First-principles data

Formula  Symmetry  System  Functional  Remark  Formation energy per atom [eV/atom]
RhPt  #129  -  r²SCAN  -  -0.03
Nb2CSb  #166  -  r²SCAN  -  -0.47
Ta8Cd2C4AsP  #44  -  PBEsol  doubtful: it relaxed to a cell whose proportions differ from the given one's by over 8%  -0.56
Zr6GeSb2  #189  -  r²SCAN  -  -0.81
Ni2Cu7  P-62m  -  MS0  doubtful: it includes the strain energy of another functional's geometry  0.09
Ba3Mg4Zn2Sb6  #157  -  HSE06  doubtful: it includes the strain energy of another functional's geometry  -0.82
La2PtGa  #11  -  PBEsol  -  -0.81
CaTlSbCl6  P312  -  SevenNet-l3i5 (machine-learned potential)  -  -1.46
HfPtNiIn  #216  -  LDA  doubtful: it includes the strain energy of another functional's geometry  -0.65
Ag6AsPS6  #146  -  MACE-MPA-0 (machine-learned potential)  doubtful: it relaxed to a cell whose proportions differ from the given one's by over 8%  -0.11
BaIr2Sn2  I4/mmm  -  PET-MAD-S 1.6 (machine-learned potential)  -  -0.47
ZrBi  #129  -  SG4  -  -0.44
Cd3Zn3S4Se2  C2  -  HSE06  -  -0.84
Bi2Sb4SeTe8  #8  two-dimensional crystal, number of layers: 1  rVV10  -  -0.08
LaPSe  #62  -  PBEsol  -  -1.57
Fe2PtNi  #119  -  vdW-DF2  doubtful: it includes the strain energy of another functional's geometry  -0.01